Nb7HTe2 (Imm2), spin-orbit: if heavy
functional: Eliashberg theory (on r2SCAN's linear response, with PBEsol's spin-orbit correction)
ξ_clean (r²SCAN, incl. spin-orbit coupling correction, if any): 100 nm
λ × mean-squared phonon energy from r2SCAN (SOC correction included, if any): 358 meV²
thermodynamic critical field Hc at 0 K: 33 mT

Sc2Pd4SnGe (P4/mmm), spin-orbit: if heavy
functional: Eliashberg theory (on r2SCAN's linear response, with PBEsol's spin-orbit correction)
ξ_clean (r²SCAN, incl. spin-orbit coupling correction, if any): 78 nm
r2SCAN Fermi-surface spread of the superconducting gap Δk, including any spin-orbit correction: 59 %
λ × mean-squared phonon energy from r2SCAN (SOC correction included, if any): 81 meV²

hexagonal B4NbTa (P6/mmm), spin-orbit: if heavy
functional: Eliashberg theory (on r2SCAN's linear response, with PBEsol's spin-orbit correction)
ξ_clean (r²SCAN, incl. spin-orbit coupling correction, if any): 52 nm
r2SCAN Fermi-surface spread of the superconducting gap Δk, including any spin-orbit correction: 41 %
λ × mean-squared phonon energy from r2SCAN (SOC correction included, if any): 1527 meV²

tetragonal Ca5Te7Y2 (I4/mmm), spin-orbit: if heavy
functional: Eliashberg theory (on r2SCAN's linear response, with PBEsol's spin-orbit correction)
ξ_clean (r²SCAN, incl. spin-orbit coupling correction, if any): 174 nm
r2SCAN Fermi-surface spread of the superconducting gap Δk, including any spin-orbit correction: 159 %
λ × mean-squared phonon energy from r2SCAN (SOC correction included, if any): 58 meV²

tetragonal Ge2Li3Pt (I4_1/amd), spin-orbit: if heavy
functional: Eliashberg theory (on r2SCAN's linear response, with PBEsol's spin-orbit correction)
ξ_clean (r²SCAN, incl. spin-orbit coupling correction, if any): 929 nm
λ × mean-squared phonon energy from r2SCAN (SOC correction included, if any): 216 meV²

cubic Pt3RhSc4 (Im-3m), spin-orbit: if heavy
functional: Eliashberg theory (on r2SCAN's linear response, with PBEsol's spin-orbit correction)
ξ_clean (r²SCAN, incl. spin-orbit coupling correction, if any): 2445 nm
λ × mean-squared phonon energy from r2SCAN (SOC correction included, if any): 71 meV²

Ti4TaN5 (I4/m), spin-orbit: if heavy
functional: Eliashberg theory (on r2SCAN's linear response, with PBEsol's spin-orbit correction)
ξ_clean (r²SCAN, incl. spin-orbit coupling correction, if any): 30 nm
r2SCAN Fermi-surface spread of the superconducting gap Δk, including any spin-orbit correction: 34 %
λ × mean-squared phonon energy from r2SCAN (SOC correction included, if any): 1186 meV²

rhombohedral GeLiTe2 (R-3m), spin-orbit: if heavy
functional: Eliashberg theory (on r2SCAN's linear response, with PBEsol's spin-orbit correction)
ξ_clean (r²SCAN, incl. spin-orbit coupling correction, if any): 971 nm
λ × mean-squared phonon energy from r2SCAN (SOC correction included, if any): 77 meV²

W2B3 (R-3m), spin-orbit: if heavy
functional: Eliashberg theory (on r2SCAN's linear response, with PBEsol's spin-orbit correction)
ξ_clean (r²SCAN, incl. spin-orbit coupling correction, if any): 163 nm
r2SCAN Fermi-surface spread of the superconducting gap Δk, including any spin-orbit correction: 53 %
λ × mean-squared phonon energy from r2SCAN (SOC correction included, if any): 1057 meV²